First-principles data

r²SCAN+rVV10 run on clean Cu(110), etch step NF3(g) → F (on 2 Cu) + NF2 (on 2 Cu) (NF3 breaking its N-F bond), 1.08 nm^2 surface supercell finished: fluorine-nitrogen distance in the transition-state geometry, for the bond that breaks = 1.53 Å, lower-bound estimate of the imaginary harmonic frequency at the transition state = 416 cm⁻¹